DFT results

According to DFT-r2SCAN, Tl₃AsSeS₂ (Cm) (remark: doubtful: the cell and its end members may not have kept one structure) has an energy of mixing from Tl3AsSe3 and Tl3AsS3 in the R3m structure of 1.928 meV/atom.